First-principles data

[our DFT code (r2SCAN)] niobium-doped WSe₂ with a dopant concentration of 10^20.46 cm⁻³, grown at 1100 °C and anion share 0.85: log10 of the holes per cm³ = 20.46, acceptor level = 0.0823 eV, log10 of the solubility per cm³ = 20.96, supersaturation = -0.324 eV
[VASP (PBEsol with hybrid band edges)] sodium-doped SnS with a dopant concentration of 10^19.8 cm⁻³, grown at 600 °C and anion share 0.3: log10 of the holes per cm³ = 19.80, acceptor level = 0.00140 eV, log10 of the compensating charge per cm³ = 17.05, log10 of the solubility per cm³ = 20.18, supersaturation = -0.154 eV